## MnGa₂S₃O (P1, #1)
DFT-HSE06 results
mean O–neighbor distance (3 nearest neighbors): 1.933 Å